Calculated properties

When lithium at the zinc position paired with a vacant zinc site (LiZn–VZn) in wurtzite zinc oxide in P6$_3$mc (charge -1, spin 1, about C1 symmetry, nucleus: Li with 4 O at 1.92 to 1.99 Å, part of the defect, 1.99 Å from the atom with the most spin) is calculated with r2SCAN on HSE06 geometries, the isotropic hyperfine constant a(⁷Li) is -1.71 MHz, the anisotropic ⁷Li hyperfine constant b (A∥ = a + 2b) is 1.25 MHz, the C$_Q$(⁷Li) is -0.12 MHz and the net unpaired spin inside the atomic Voronoi polyhedron is -0.004 electrons.

We ran DD-PBE0 on HSE06 geometries on iron at the gallium position paired with lithium at an interstitial site (Fe$_{Ga}$–Li$_{i}$) in wurtzite gallium nitride (charge +1, spin 5/2, about Cs symmetry, nucleus: Li with 3 N at 1.93 to 1.94 Å and 6 Ga at 2.31 to 2.40 Å, part of the defect, 3.92 Å from the atom with the most spin) and found that its isotropic hyperfine constant a(⁷Li) is 1.57 MHz, its anisotropic ⁷Li hyperfine constant b (A∥ = a + 2b) is 0.64 MHz, its C$_Q$(⁷Li) is -0.19 MHz and its net unpaired spin inside the atomic Voronoi polyhedron is 0.013 electrons.